First-principles data

* WV3Ta2 (No. 166): r²SCAN+D3(BJ)-ATM (remark: doubtful: the average over energy may be far from the value at the Fermi level itself, and can even change the other way) density of states within about 0.4 eV of the Fermi level 0.680 states/eV per atom
* Co2AuNi5 (No. 139): DFT-r2SCAN density of states within about 0.4 eV of the Fermi level 1.031 states/eV per atom, spin polarisation near the Fermi level -70.58 %, largest spin moment on one atom 2.047 μB
* MnAl (manganese aluminum) (No. 123), Ni substitutional on Mn, Ni doping level: 25%: DFT-HSE06 density of states within about 0.4 eV of the Fermi level 0.281 states/eV per atom, spin polarisation near the Fermi level -23.30 %, net spin moment of the cell 10.46 μB, largest spin moment on one atom 3.754 μB
* CoTi3Hf3Sb2 (No. 189): OFR2 density of states within about 0.4 eV of the Fermi level 0.820 states/eV per atom
* Sc4IrCu2Al (R-3m), Pd substituting for Cu, 1 in 8: SOGGA11 density of states within about 0.4 eV of the Fermi level 0.605 states/eV per atom
* ScNbC2 (P63/mmc), W substituting for Sc, 1 in 8: DFT-HSE06 density of states within about 0.4 eV of the Fermi level 0.268 states/eV per atom
* ordered KNi2Te1.5Se0.5 (No. 38): DFT-PBEsol density of states within about 0.4 eV of the Fermi level 0.863 states/eV per atom, highest zone-centre vibration of the computed cell 237.5 cm⁻¹
* VW3S7Te (No. 156): HSE06+D3(BJ) density of states within about 0.4 eV of the Fermi level 0.065 states/eV per atom, spin polarisation near the Fermi level 16.89 %, largest spin moment on one atom 1.115 μB
* ZnIrLa (No. 157), Al substitutional on Zn, 1 of 9 replaced: vdW-DF density of states within about 0.4 eV of the Fermi level 0.512 states/eV per atom
* Sb8Te3 (No. 12): DFT (LDA) density of states within about 0.4 eV of the Fermi level 0.180 states/eV per atom
* AgLa2Si3 (No. 69), Lu substitutional on La (next to 4 Ag and 8 Si), 1 of 8 replaced: BEEF-vdW density of states within about 0.4 eV of the Fermi level 0.418 states/eV per atom
* RhPdCr6 (No. 200): AM05 density of states within about 0.4 eV of the Fermi level 1.307 states/eV per atom